DFT results

When Re dissolved in hexagonal WC (P-6m2) (rich limits set by the pure elements or spontaneous vacancies, ignoring other compounds) is calculated with optB86b-vdW on r2SCAN geometries (remark: the same calculation in r2SCAN missed its lab check), the equilibrium E_a for W-vacancy-assisted diffusion from the ground-state site, W-rich is 10.52 eV and the equilibrium activation energy Q for diffusion via W vacancies in the C-rich limit, measured from its lowest-energy site is 10.03 eV. When Zr dissolved in tetragonal WSi2 (I4/mmm) (rich limits set by the pure elements or spontaneous vacancies, ignoring other compounds) is calculated with r2SCAN meta-GGA (remark: this method missed its lab check; may not be converged with the cell's size; this route is in doubt), the equilibrium E_a for W-vacancy-assisted diffusion from the ground-state site, W-rich is 10.18 eV and the equilibrium activation energy Q for diffusion via W vacancies in the Si-rich limit, measured from its lowest-energy site is 9.25 eV. We ran optB86b-vdW on r2SCAN geometries on Ca dissolved in trigonal W2C (P-31m) (rich limits set by the pure elements or spontaneous vacancies, ignoring other compounds) (remark: the same calculation in r2SCAN missed its lab check) and found that its equilibrium E_a for W-vacancy-assisted diffusion from the ground-state site, W-rich is 4.67 eV and its equilibrium activation energy Q for diffusion via W vacancies in the C-rich limit, measured from its lowest-energy site is 4.59 eV.